Computed values

DD-PBE0 on HSE06 geometries predicts that the (La_{Al} + Si_{Al}) complex in α-Al₂O₃ (charge 0, spin 1/2, about C1 symmetry, nucleus: O with 1 Si at 1.72 Å and 3 Al at 1.92 to 2.09 Å, 1.72 Å from the atom with the most spin) (remark: this charge is never the stable one; the sign means little, as η is near 1) has a quadrupole coupling eQVzz/h of ¹⁷O of 3.09 MHz.